Simulation summary

* Ba$_2$MgTeO$_6$ (Fm$\bar{3}$m), substitutional vanadium impurity at the tellurium site, substituted fraction x = 1/4: r2SCAN meta-GGA total spin moment m$_s$ of the cell 1 μB, maximum atom-resolved spin moment 0.138 μB
* Hf4Cu4Ge2Si2Bi3Sb (Fmm2): HSE06 hybrid DFT (remark: doubtful: it includes the strain energy of another functional's geometry) heat of formation -0.2 eV atom⁻¹